DFT results

LAK with a full core hole on r2SCAN geometries run on amorphous In-Ga-Zn oxide (In:Ga:Zn = 1:1:2), O atom (neighbours Zn at 1.88 Å (which has 4 O), Zn at 1.98 Å (4 O), Zn at 2.01 Å (4 O), In at 2.27 Å (5 O)), defect-free, quenched sample 7, 1 eV broadening, energy scale calibrated to ZnO's measured peak (remark: such values missed their lab check; a learned potential made the glass) finished: onset of the O K-edge absorption (where the cross-section reaches 0.25 Mb) = 531.50 eV, centroid of the O K-edge absorption (over 528 to 548 eV) = 538.74 eV, peak energy of the O K-edge absorption (1st of 5 peaks) = 533.1 eV, peak energy of the O K-edge absorption (2nd of 5 peaks) = 535.5 eV, peak energy of the O K-edge absorption (3rd of 5 peaks) = 540.1 eV, peak energy of the O K-edge absorption (4th of 5 peaks) = 542.8 eV
hybrid DFT (HSE06) run on ZnInGaO₄ (space group No. 160), La(Ga) center (remark: less sure for a partly filled d or f shell; a charge may not be stable; the carriers may be the host's own; the host's gap may be too narrow) finished: transition level above valence band (+2/+1) = 0.17 eV, transition level below conduction band (+2/+1) = 2.89 eV